formula, space group, functional, result, measured
boron oxide, Aea2, HSE06, calculated smallest direct gap 10.47 eV; D_calc 3.17 g cm⁻³; E_hull (compound itself excluded from the hull) 35 meV atom⁻¹, "B2O3 (amorphous, vitreous): density 1.844 g/cm³ (298 K)"
downeyite (selenium dioxide), -, HSE06+D3, calculated smallest direct gap 5.46 eV; D_calc 4.27 g cm⁻³; E_hull (compound itself excluded from the hull) -202 meV atom⁻¹, "density 4.161 g/cm³ (selenolite, tetragonal, 299 K, X-ray diffraction)"
Sr3Cd3Sb4, I-43d, r2SCANh, calculated smallest direct gap 1.31 eV; D_calc 6.04 g cm⁻³; E_hull (compound itself excluded from the hull) 133 meV atom⁻¹, -
SiTeS, P3221, r²SCAN, calculated smallest direct gap 2.21 eV, -
Na2KPO4, Pna21, HSE06, calculated smallest direct gap 6.21 eV, -
IrTiSbO6, P42nm, HSE06, calculated smallest direct gap 2.17 eV, -
GaAg2RbCs2S4, P21/c, r2SCAN+rVV10, calculated smallest direct gap 2.49 eV, -
SnPtO4, Pmn21, HSE06, calculated smallest direct gap 3.16 eV, -
chalcopyrite ZnSiSb2, -, HSEsol, calculated smallest direct gap 1.38 eV; D_calc 5.22 g cm⁻³; E_hull (compound itself excluded from the hull) 40 meV atom⁻¹, -
cesium aluminate, Fd-3m, r2SCAN0, calculated smallest direct gap 7.58 eV; D_calc 4.83 g cm⁻³; E_hull (compound itself excluded from the hull) -166 meV atom⁻¹, -
ZnBeSiTe4, I-4, HSE06, calculated smallest direct gap 2.45 eV; D_calc 5.12 g cm⁻³; E_hull (compound itself excluded from the hull) 31 meV atom⁻¹, -
ordered CaIn2As1.5P0.5, P3m1, HSE06, calculated smallest direct gap 0.75 eV, -
ScCaAsF2, P63mc, HSE06, calculated smallest direct gap 2.04 eV; calculated fundamental gap including spin–orbit effects 1.96 eV, -
PdLi2C2, P-3m1, HSE06, calculated smallest direct gap 0.99 eV; D_calc 3.62 g cm⁻³; E_hull (compound itself excluded from the hull) 125 meV atom⁻¹, -
Mo6MgO12, R-3, HSE06, calculated smallest direct gap 1.63 eV; calculated fundamental gap including spin–orbit effects 1.63 eV, -
copper gallium diselenide, P-4m2, HSE06, calculated smallest direct gap 0.95 eV; calculated fundamental gap including spin–orbit effects 0.87 eV; D_calc 5.47 g cm⁻³; E_hull (compound itself excluded from the hull) 13 meV atom⁻¹, "CuGaSe2 (I-42d): band gap 1.68 eV (bulk); CuGaSe2 (chalcopyrite, I-42d): band gap 1.67 eV, density 5.56 g/cm³"
Zn7Ba3O10, Pmmm, r²SCAN, calculated smallest direct gap 1.81 eV, -
In3SbSe2, Amm2, r2SCAN+rVV10, calculated smallest direct gap 1.02 eV, -
Cs2Sn2S3, I213, r²SCAN, calculated smallest direct gap 1.32 eV, -
germanium dioxide, Pmn21, HSE06, calculated smallest direct gap 4.10 eV; D_calc 6.07 g cm⁻³; E_hull (compound itself excluded from the hull) 25 meV atom⁻¹, "GeO2 (rutile, P42/mnm): band gap 4.68 eV, density 6.286 g/cm³ (293 K, X-ray)"
zinc bromide, Ibam, HSE06+D3, calculated smallest direct gap 4.77 eV; calculated fundamental gap including spin–orbit effects 4.60 eV; D_calc 4.16 g cm⁻³; E_hull (compound itself excluded from the hull) 36 meV atom⁻¹, ZnBr2 (I41/acd): density 4.2 g/cm³ (298 K)
Ge2TeSe, R3m, HSE06, calculated smallest direct gap 0.90 eV, -
Ta2Sr3O8, C2/c, HSE06, calculated smallest direct gap 5.67 eV; D_calc 6.28 g cm⁻³; E_hull (compound itself excluded from the hull) 48 meV atom⁻¹, -
Al2MgSi3O10, P-1, HSE06, calculated smallest direct gap 7.75 eV, -